crystal, symmetry, method, result
Lu(NO3)(OH)2, P21, r2SCAN+rVV10, electron occupation of the 5d subshell per lutetium atom 1.2; DOS-weighted average of E − E_VBM over occupied Lu 5d states -3.07 eV; electron occupation of the 4f subshell per lutetium atom 14; DOS-weighted average of E − E_VBM over occupied Lu 4f states -1.46 eV; electron occupation of the 2p subshell per nitrogen atom 1.8; DOS-weighted average of E − E_VBM over occupied N 2p states -7.71 eV
Ca2Au4Zn3Sn, P-4m2, r2SCAN meta-GGA, ε_2^inter(0.5 eV) 95; ε_2^inter(0.75 eV) 63; ε_2^inter(1 eV) 49; ε_2^inter(1.25 eV) 38; ε_2^inter(1.5 eV) 27; ε_2^inter(2 eV) 16
HfV2H4, I41/a, r2SCAN meta-GGA, electron occupation of the 5d subshell per hafnium atom 3.3; occupied Hf 5d band centre relative to E_F -3.93 eV; electron occupation of the 3d subshell per vanadium atom 4.0; occupied V 3d band centre relative to E_F -2.00 eV; electron occupation of the 1s subshell per hydrogen atom 1.1; occupied H 1s band centre relative to E_F -7.11 eV
Ag6Al5, P-1, r2SCAN meta-GGA, ε_2^inter(3 eV) 9.9; ε_2^inter(5 eV) 3.5